Simulation summary

r2SCAN+rVV10 gives Bi2 Ca2 Zn1 (Pmc21, no. 26) a magnetization M of 0.00 μB/atom.
r²SCAN predicts that O6 Os1 Re1 (Fm-3m, no. 225) has an average volume per atom of 13.1 Å^3/atom.
r²SCAN predicts that H4 La1 Y2 (R-3m, no. 166) has a theoretical density of 4.83 g/cm^3, a ΔE vs. competing phases of 24 meV per atom, a cohesive energy E_c of 3.73 eV/atom and a D(E_F) of 0.32 per eV per atom.
r²SCAN gives Mn1 Sb5 Zr3 (P63/mcm, no. 193) a magnetization M of 0.00 μB/atom.